At the SevenNet-l3i5 (machine-learned potential) level, Ti3Pt2PdGa2Al (Amm2) shows a lowest optical phonon at the zone centre (negative if imaginary) of 63.96 cm⁻¹.